Calculated properties

(101) tetragonal CaRhBi2 surface (P4/nmm, No. 129), 8.2 Å film by r2SCAN => average nearest-neighbor distance 2.840 Å, geometric slab thickness excluding atomic radii 7.531 Å, minimum distance between any two atoms 2.602 Å
rhombohedral FePbO3 (R-3, No. 148), 2D form, 1 layer by r2SCAN+rVV10 => average nearest-neighbor distance 1.978 Å, vertical distance between the top and bottom atoms 4.464 Å, a 5.051 Å